Computed values

- BiCd$_{2}$I$_{7}$ (R$\bar{3}$): HSE06 hybrid DFT calculated band gap 3.04 eV
- Ba(OH)$_{2}$·3H$_{2}$O (Pm): HSE06 hybrid DFT calculated band gap 6.69 eV
- ZnIn3AsS4 (P1): HSE06 hybrid DFT calculated band gap 2.14 eV
- Na$_{2}$TmScO$_{4}$ (R$\bar{3}$m): HSE06 hybrid DFT (remark: 4f levels left out) calculated band gap 5.96 eV
- PbCdOCl$_{2}$ (C2/m): HSE06 hybrid DFT calculated band gap 3.80 eV
- lithium silver yttrium telluride (LiAgY₂Te₄) (P3m1, trigonal): HSE06 hybrid DFT calculated band gap 1.47 eV
- ZnInBS$_{4}$ (I$\bar{4}$): r2SCANh calculated band gap 3.17 eV
- LaAcAg2P4 (Cm): r2SCAN+rVV10 calculated band gap 0.00 eV